Formula, Method, Remark, Reaction threshold energy from thermochemistry at 0 K [eV]
ionizing collision of an electron with a free ZrOBr2 molecule producing ZrBr2 + O⁺ + 2e, r2SCAN-D4//ωB97X-D3(BJ), not checked against measurements, 21.27